Calculated properties

Q: What does vdW-DF-cx give for NiCoMo (P3m1)?
A: The density of states within about 0.2 eV of the Fermi energy is 1.159 states/eV per atom, the ⟨vF⟩ is 2.993 10⁵ m/s, the spin polarisation of the electronic states near the Fermi level is -2.87 % and the largest local spin magnetic moment μ_spin is 0.756 μB.

Task: estimate the optB88-vdW result for a neutral Al-on-Ni antisite in NbCoNiAl (F-43m) (32-atom cell).
Answer: density of states within about 0.4 eV of the Fermi energy 0.891 states/eV per atom, spin polarisation of the electronic states near the Fermi level -8.88 %, total spin magnetic moment of the cell 2.99 μB and largest local spin magnetic moment μ_spin 0.288 μB

Task: estimate the r2SCAN meta-GGA result for Ga4Al3In3P4Sb6 (Cm).
Answer: effective mass of electrons 0.12 m₀

Q: What does r2SCAN+rVV10 give for GaAgMg2S4 (I-42m)?
A: The hole effective mass mh* harmonically averaged over directions is 1.963 m₀ and the median optical transition energy is 7.018 eV.

Task: estimate the OFR2 result for MgKSbBr2Cl4 (C2) (remark: doubtful).
Answer: effective mass of electrons 1.08 m₀

Q: What does N12 give for the (100) face of NbTiO4 (Pmma) (7.8 Å film)?
A: The magnetic moment is 0.17 μB per atom.

Q: What does r2SCAN meta-GGA give for the (100) surface of Ca6AuAg (I4/mmm) (10.4 Å film)?
A: The computed band gap is 0.00 eV.

Task: estimate the r2SCAN meta-GGA result for HfAg2S2Te (C2/m).
Answer: hole effective mass mh* harmonically averaged over directions 0.360 m₀

Q: What does HSE06 hybrid DFT give for the neutral gallium vacancy (V_Ga) in GaZn2Nb (P4/mmm) (32-atom cell, from the pure elements) (remark: doubtful: it includes the strain energy of another functional's geometry)?
A: The defect formation energy is 2.33 eV.

Task: estimate the r2SCAN+SOC result for Pd9TaMg2 (P4/mmm).
Answer: density of states within about 0.4 eV of the Fermi energy 0.658 states/eV per atom

Task: estimate the r2SCAN meta-GGA result for AuPdSc2 (P4/mmm).
Answer: lattice parameter along the a axis 3.337 Å, c-axis lattice parameter 6.692 Å, theoretical density 8.764 g/cm3, mean nearest-neighbour distance 2.882 Å and minimum distance between any two atoms 2.871 Å

Q: What does r2SCAN meta-GGA give for the (100) face of Pd2BaP4 (I4/mmm) (13.6 Å film)?
A: The computed band gap is 0.00 eV.

Task: estimate the TM result for the neutral zirconium vacancy (V_Zr) in Al4Ni5Zr (P4/mmm) (40-atom cell).
Answer: density of states within about 0.4 eV of the Fermi energy 0.535 states/eV per atom

Task: estimate the PET-MAD-S 1.6 (machine-learned potential) result for the (110) surface of MgY2Sc (P4/mmm) (9.9 Å film).
Answer: surface formation energy 1.04 J/m^2

Task: estimate the GGA-PBEsol result for Pt12GaPbAl2 (I4/mmm).
Answer: atomic volume 15.2 A^3/atom

Q: What does r2SCAN meta-GGA give for aluminum replacing cobalt (Al_Co) in CoFe6Ge (P4/mmm) (1 in 4)?
A: The density of states within about 0.4 eV of the Fermi energy is 0.585 states/eV per atom, the spin polarisation of the electronic states near the Fermi level is -43.43 %, the total spin magnetic moment of the cell is 68.14 μB and the largest local spin magnetic moment μ_spin is 2.827 μB.